Calculated properties

[B3LYP-D4/C-PCM with 12 explicit outer waters] [TeF₅(H₂O)]⁻ dissolved in water, octahedral, S = 0: mean bond length from Te to F = 2.045 Å, mean bond length from Te to water = 2.796 Å, number of hydrogen bonds donated to the outer waters = 2, number of hydrogen bonds accepted from the outer waters = 6
[B3LYP-D4/C-PCM with 12 explicit outer waters] aqueous [TeOF2(OH)3]⁻, octahedral, singlet: mean bond length from Te to F = 1.985 Å, mean bond length from Te to oxo = 1.855 Å, mean bond length from Te to hydroxide = 1.964 Å, number of hydrogen bonds donated to the outer waters = 3, number of hydrogen bonds accepted from the outer waters = 5